DFT results

crystal & space group & case & functional & remark & result \\
\hline
PbSc$_{2}$RuO$_{6}$ (lead scandium ruthenium oxide) & #146 & +2% biaxial strain in the (0001) plane & DFT-PBEsol & - & volume 12.7 Å³/atom \\
Ti-Ag compound Ti$_{2}$Ag & #139 & +2% uniaxial strain along [100] & DFT (LDA) & - & volume 16.1 Å³/atom \\
K2TiTaO6 & Fm-3m & - & DFT-PBEsol & - & volume 12.3 Å³/atom \\
ZnInAlS$_{4}$ (zinc indium aluminum sulfide) & #82 & -3% biaxial strain in the (100) plane & DFT-r2SCAN & without LO-TO splitting & highest zone-center phonon 463 cm-1 \\
CsRbYInO$_{4}$ & #10 & - & LDA (VWN) & - & electron effective mass 0.30 m_e \\
Cu-Au compound Cu$_{5}$Au & #10 & - & N12 & - & volume 12.6 Å³/atom \\
K$_{2}$CaHfS$_{4}$ (potassium calcium hafnium sulfide) & #10 & - & DFT-r2SCAN & - & lowest optical phonon at the zone centre (negative if imaginary) 64.20 cm⁻¹ \\
Y4BNS2 & #10 & - & PET-OMat-S (machine-learned potential) & - & shear modulus (Hill average) 66.99 GPa; Young's modulus (Hill average) 163.6 GPa; Poisson's ratio (Hill average) 0.221; longitudinal speed of sound in a polycrystal 6.219 km/s; transverse speed of sound in a polycrystal 3.721 km/s; elastic Debye temperature 458.8 K \\
Sr3MgIn2 & P4/mmm & - & PET-OMat-S (machine-learned potential) & - & lowest optical phonon at the zone centre (negative if imaginary) 51.10 cm⁻¹ \\
ScBr$_{2}$Cl & #1 & - & GW (G₀W₀@HSE06) & - & theoretical band gap 6.00 eV \\
AlB3As4 & R3m & at 8 GPa & DFT-PBEsol & without LO-TO splitting & highest zone-center phonon 714 cm-1 \\
NaFeI$_{4}$ (sodium iron iodide) & #82 & - & DFT-HSE06 & - & magnetic moment 0.00 μB/atom \\
NaCuC$_{2}$ (sodium copper carbide) & #123 & +2% biaxial strain in the (110) plane & DFT-PBEsol & doubtful & static dielectric constant 6.8 \\
In$_{3}$Ga$_{3}$AlP$_{7}$ (indium gallium aluminum phosphide) & #160 & - & DFT-PBEsol & - & transverse speed of sound in a polycrystal 3.100 km/s; elastic Debye temperature 364.6 K \\
carbon diselenide & #64 & - & HSE06+D3 & without LO-TO splitting & highest zone-center phonon 1336 cm-1 \\
Sr$_{2}$AgAuPSb & #8 & - & PET-OMAD-S (machine-learned potential) & - & shear modulus (Hill average) 32.78 GPa; Young's modulus (Hill average) 82.24 GPa; highest zone-centre vibration of the computed cell 245.8 cm⁻¹; energy of mixing from Sr2Ag2PSb and Sr2Au2PSb in the P-6m2 structure 1.595 meV/atom; Poisson's ratio (Hill average) 0.254; longitudinal speed of sound in a polycrystal 3.775 km/s \\
ordered Mg$_{0.2}$Zn$_{0.8}$Te$_{0.6}$Se$_{0.4}$ & #1 & - & HLE16 & - & electron effective mass 0.19 m_e \\
LaPdSi & I41md & - & DFT-HSE06 & - & theoretical band gap 0.00 eV \\
SrLaSi4 & I-4m2 & - & PET-MAD-S 1.6 (machine-learned potential) & - & volume 22.1 Å³/atom \\
Ta-W compound TaW$_{7}$ & #123 & - & EAM (force field) & without LO-TO splitting & highest zone-center phonon 229 cm-1 \\
CaSc$_{2}$Te$_{3}$ (calcium scandium telluride) & #164 & - & DFT-r2SCAN & - & formation energy -1.49 eV/atom \\
TiRhGe (titanium rhodium germanide) & #194 & - & OFR2 & - & density of states within about 0.2 eV of the Fermi level 0.609 states/eV per atom \\
Sc-Li-Cu compound Sc$_{4}$LiCu & #65 & - & r²SCAN+SOC & - & magnetic moment 0.40 μB/atom \\
In-Ti-Zn-Ga compound InTiZnGa & #47 & - & HSEsol & - & density of states within about 0.2 eV of the Fermi level 0.229 states/eV per atom; mean Fermi velocity 8.398 10⁵ m/s \\